Calculated properties

When LiSiB₆ (Cmce, #64) is calculated with MPB, on r2SCAN+rVV10 with the gap of HSE06, the shortest wavelength with anomalous dispersion in a waveguide is 646 nm.
When TaBO4 (I41/amd) is calculated with MPB, on r2SCAN with the gap of HSE06, the shortest wavelength with anomalous dispersion in a waveguide is 509 nm.
When Bi4MgO9 (P2/c) is calculated with MPB, on r2SCAN with the gap of HSE06, the shortest wavelength with anomalous dispersion in a waveguide is 835 nm.